Calculated properties

Within mBJ, MgTiO3 (R32) is found to have a theoretical band gap of 2.93 eV. Measurements on MgTiO3 (geikielite, R-3) find a band gap of 3.7 eV.
Within optPBE-vdW, Ba2SrNAs (P4/mmm) is found to have a shear modulus (Hill average) of 29.68 GPa, a Young's modulus (Hill average) of 72.16 GPa, an elastic constant C11 of 85.58 GPa, an elastic constant C12 of 19.31 GPa, an elastic constant C13 of 18.77 GPa and an elastic constant C33 of 96.33 GPa.
MgHfN2 (R-3m) (-1.5% [0001] uniaxial strain, lateral dimensions fixed) was studied in OFR2, where its theoretical smallest direct gap equals 2.425 eV.
Within DFT-PBEsol, V2Ti2CN (Pm) (remark: doubtful: it relaxed to a cell whose proportions differ from the given one's by over 8%) is found to have a phonon-limited resistivity at 300 K of 55.2 μΩ cm.
Within DFT-PBEsol, Al2NP (Pmc21) (-3% biaxial strain in the (010) plane, other dimensions held) is found to have an energy relative to the unstrained cell of 26.36 meV/atom and a mean in-plane stress, positive in tension of -10.02 GPa.
Within PET-MAD-S 1.6 (machine-learned potential), RbZnSb (P63/mmc) is found to have an energy of formation of -0.53 eV/atom.
Within DFT (LDA), NaAgAlF6 (C2) is found to have an energy of formation of -2.69 eV/atom.
Within PBEsol+SOC, AuNi7 (Fm-3m) is found to have a density of states within about 0.2 eV of the Fermi level of 1.713 states/eV per atom, a largest spin moment on one atom of 0.673 μB and a largest orbital moment on one atom, in size of 0.061 μB.
Within PET-OMAD-S (machine-learned potential), MoWNi8 (P4/m) is found to have a bulk modulus of 235 GPa.
IrPS (P213) (uniaxial strain ε = +3.6% along [001]) was studied in DFT-r2SCAN, where its volume equals 15.6 Å³/atom.
Within DFT-PBEsol, Ba2AuAs (Fm-3m) is found to have an energy of formation of -0.92 eV/atom.
Nb8Ag (I4/mmm) (+1% biaxial strain parallel to (001)) was studied in DFT-PBEsol, where its theoretical band gap equals 0.00 eV.
Within sX-LDA, Li5CuO4 (C2/m) is found to have a theoretical smallest direct gap of 3.365 eV.
FeRh2In (P4/mmm) (at 12 GPa) was studied in vdW-DF2, where its net moment equals 1.05 μB/atom.
Within rSCAN, Ga2Al2N3Sb (Cm) is found to have a theoretical band gap of 0.00 eV.
Within DFT-PBEsol, La2Pd2PBiO2 (P4mm) (at 2.5 GPa) is found to have a theoretical band gap of 0.00 eV.
Within HISS, WAl5 (R32) (remark: without LO-TO splitting) is found to have a top optical phonon of 420 cm-1.
Mg4ZnCdAs4 (Cm) was studied in DFT-PBEsol (remark: without LO-TO splitting), where its top optical phonon equals 279 cm-1.
TiPtHg (P4/nmm) was studied in DFT-PBEsol (remark: without LO-TO splitting), where its top optical phonon equals 263 cm-1.
Within MACE-MPA-0 (machine-learned potential), CsGeSbI6 (P312) (at 4 GPa) is found to have a volume of 40.0 Å³/atom.
YRhPtZn (F-43m) was studied in DFT-r2SCAN, where its volume equals 17.0 Å³/atom.
Rb2MgSiTe4 (I-42m) was studied in DFT-PBEsol (remark: doubtful), where its hole mass (harmonic mean over directions) equals 0.726 m_e.
Rb2PdSSe (Imm2) was studied in DFT-PBEsol (remark: doubtful), where its hole mass (harmonic mean over directions) equals 1.429 m_e.
Within PET-OMat-S (machine-learned potential), YInSSe (R3m) is found to have an elastic constant C44 of 8.01 GPa, a Poisson's ratio (Hill average) of 0.279, a longitudinal speed of sound in a polycrystal of 3.148 km/s, a transverse speed of sound in a polycrystal of 1.742 km/s and an elastic Debye temperature of 190.4 K.
stannite-type Cu2ZnGeTe4 (uniaxial strain ε = +0.75% along [100]) was studied in DFT-PBEsol, where its theoretical band gap equals 0.00 eV.
PtAuSn4 (P4/mmm) was studied in GAM, where its theoretical band gap equals 0.00 eV.
SrCaMg4Si2Sn2 (Amm2) was studied in DFT-HSE06, where its density of states within about 0.2 eV of the Fermi level equals 0.232 states/eV per atom.
Within r2SCAN+D3(BJ), Ga4TeS3 (P3m1) (-0.75% biaxial strain parallel to (0001)) (remark: doubtful) is found to have a lattice constant c of 15.94 Å.
RbMgInBr6 (P312) was studied in DFT-PBEsol, where its volume equals 35.0 Å³/atom.
tetragonal ZrO2 was studied in DFT-HSE06, where its theoretical band gap equals 5.67 eV. Experimentally, it has a band gap of 5.8 eV (tetragonal).
SrMgTe2 (R-3m) was studied in DFT (LDA), where its elastic constant C13 equals 31.35 GPa, its elastic constant C33 equals 76.70 GPa, its elastic constant C44 equals 31.11 GPa, its Poisson's ratio (Hill average) equals 0.263, its longitudinal speed of sound in a polycrystal equals 3.983 km/s and its transverse speed of sound in a polycrystal equals 2.260 km/s.
Within DFT-r2SCAN, HfRuCuSi2 (I-4m2) (+2.25% biaxial strain parallel to (001)) (remark: without LO-TO splitting) is found to have a top optical phonon of 532 cm-1.